According to rev-vdW-DF2, an ordered monolayer of the phosphonic acid C18H39O3P (R-PO(OH)2 → RPO3* + H2, R = octadecyl) on bare Cu(111) substrate (surface density 3.64 molecules per nm², 1 in each cell) (remark: not checked against measurements) has a reaction energy per molecule (from the uncoated surface and the gas, negative if favourable) of -1.67 eV, a reaction energy per area (from the uncoated surface and the gas, negative if favourable) of -6.1 eV/nm² and a work function of the uncoated surface of 5.07 eV.